DFT results

Within r2SCAN, zirconium-site aluminum complexed with zirconium-site lanthanum in monoclinic ZrO2 (P2_1/c, No. 14) (lowest-energy configuration for each charge state) (remark: not checked against measurements) is found to have a trace of the relaxation volume tensor for q = -2, EF at the VBM of 10.7 Å3, a defect relaxation volume in charge state -2 at EF = E_CBM of 10.5 Å3, a dE_f/dε_∥ ((001) biaxial strain, tension positive, charge state -2, EF = E_VBM) of -98 meV/% and a rate of change of formation energy with axial tensile strain, stress applied along [100] only, charge -2, electron chemical potential at the valence band maximum of -132 meV/%. Within HSE06 ΔSCF on r²SCAN+rVV10 geometries, an F atom (in C2HF3O2; bonded to C; one of 3 alike) of reacted CF3COOH (inserted into a surface Si-N bond) on a-Si2N2O terminated by NH2 (1.7 nm⁻²), OH (3.4 nm⁻²) and NH (3.4 nm⁻²) (at a coverage of 0.85/nm²) (remark: its lab check passed, but had no case like this; one small patch, and a learned potential made the glass; the surface is metastable, as it has a lower form; other products may be lower) is found to have a F 1s BE (vs. E_vac of the adsorbate-free surface, one-point calibration to experiment) of 693.16 eV. Within RPBE//r²SCAN+rVV10, the reaction SiH3* → SiH2* + H* (decomposition of an adsorbed fragment; the group's H moves to a surface Al atom that is two bonds from its site, and its Si atom bonds to a surface As atom that is three or more bonds from its site) at two bonded surface atoms (Al-SiH3 and As-H) on (110) face of AlAs, otherwise bare (1.36 nm² supercell) (remark: not checked against measurements) is found to have a ΔE_rxn of 0.21 eV and a reaction energy (to the product, at the best site found) of 0.04 eV. Within RPBE//r²SCAN+rVV10, the reaction H* + H* → H2(g) (recombinative desorption; both atoms leave one Si atom) with both atoms from the first of two neighbouring top atoms that aren't dimerised (SiH-H and SiH-H) on H-terminated Si(001)-(2×1) under −1.5% in-plane strain (2.29 nm² surface cell) (remark: r2SCAN+rVV10 missed its lab check on barriers; a higher saddle may lie on the way) is found to have a backward barrier from the adsorbed products of 0.04 eV. Within HSE06, Co on Ge's site in rutile GeO2 (P42/mnm) (charge -2, spin 3/2, about D2h symmetry, nucleus: O with 2 Ge at 1.81 Å and 1 Co at 2.01 Å, 2.01 Å from the atom with the most spin, mean of 2 alike) is found to have a p contribution to the site's PAW-sphere spin magnetisation of 0.027 electrons. Within r²SCAN+rVV10//rev-vdW-DF2, the reaction Ir(hfac)(CO)2(g) + O2(g) → Ir(s) + CF3CHO(g) + 3/2 CF2O(g) + 7/2 CO(g) (hfac: hexafluoroacetylacetonate) (remark: this method missed its lab check, putting depositions too far uphill) is found to have an E_elec(products) − E_elec(reactants) of -0.07 eV, a free energy of reaction, ΔGr, at 200 °C and a partial pressure of 1 bar for each gas of -3.55 eV, a free energy of reaction, ΔGr, at 300 °C and a partial pressure of 1 bar for each gas of -4.21 eV and a free energy of reaction, ΔGr, at 400 °C and a partial pressure of 1 bar for each gas of -4.87 eV. the dissociation of adsorbed N2O into NO* and N* on Rh(111) bearing 1.3 hexafluoroacetylacetonate per nm² (1.57 nm² cell, hfac: hexafluoroacetylacetonate) was studied in r²SCAN+rVV10//rev-vdW-DF2 (remark: the same calculation in rev-vdW-DF2 missed its lab check on clean surfaces' barriers; the slab's lower magnetic state isn't used), where its activation energy from the adsorbed reactant equals 0.16 eV, its reverse activation barrier from the separately adsorbed products equals 2.22 eV and its TS energy vs. gas-phase reactant equals -0.52 eV. An O atom (bonded to 1 Ga and 2 Zn; to 1 In, 1 Ga and 2 Zn without the defect; 3.07 Å from the defect) at two interstitial H from a split H2 (charge 0; as one H on metal and a hydroxyl; the metals nearest to either H are Zn at 1.7 Å, Zn at 1.8 Å, Zn at 2.2 Å, In at 2.6 Å and In at 2.8 Å) in amorphous In-Ga-Zn-O (In:Ga:Zn = 2:1:3) was studied in r2SCAN (remark: not checked against measurements; a learned potential made the glass; with the core hole its sign may differ), where its initial-state O 1s core-level binding energy shift relative to the O average in the defect-free film equals 0.16 eV and its initial-state chemical shift of the O 1s XPS binding energy from the same atom's defect-free value equals 0.03 eV. Ge on Al's site next to Hf on Al's site in wurtzite AlN (P63mc) (charge +1, spin 1/2, about C1 symmetry) was studied in DD-PBE0 on HSE06 geometries (remark: this charge is never the stable one), where its integrated spin density summed over all Al sites equals 0.14 electrons, its integrated spin density summed over all Ge sites equals 0.23 electrons, its integrated spin density summed over all Hf sites equals 0.19 electrons and its integrated spin density summed over all N sites equals 0.44 electrons. Within DD-r²SCAN, aluminum-site carbon complexed with aluminum-site silicon in alpha-Al2O3 (lowest-energy configuration for each charge state) (remark: not checked against measurements) is found to have a charge-state transition level (+2/+1) referenced to the VBM of 5.27 eV, a rate of change with pressure of ET − EV for the (+2/+1) level of -17 meV/GPa and a d[EC − ε(+2/+1)]/dP of 67 meV/GPa. Within DD-r²SCAN + one-dimensional multiphonon theory with HSE06 coupling, silicon-site beryllium complexed with silicon-site titanium in 4H-SiC (P6_3mc, No. 186) (at the h site of Si and the k site of Si, spin moment 1 μB in charge state -1 and 0 μB in charge state -2) (remark: the carrier changes its orbital on the way; such values missed their lab check badly, and real capture can be far faster) is found to have an electron-capture cross section of the -1 charge state at 300 K, direct multiphonon process of 4.2e-23 cm². A free-standing 0.51 nm thick (100) film of ScAl (Pm-3m) (3 atomic layers, both faces Al-terminated, 300 K, current along [011]) was studied in RPBE on rescaled r²SCAN geometries (remark: not checked against measurements), where its Sharvin conductance per unit width with EF shifted by -0.2 eV equals 6.90 G₀/nm, its Sharvin conductance per unit width with EF shifted by -0.1 eV equals 6.19 G₀/nm, its Sharvin conductance per unit width with EF shifted by +0.1 eV equals 4.47 G₀/nm and its Sharvin conductance per unit width with EF shifted by +0.2 eV equals 3.79 G₀/nm.